First-principles data

Crystal, Case, Theory, Calculated bandgap energy [eV]
ordered W0.5Mo0.5Se2, 2D form, PBE0@PBE, 2.68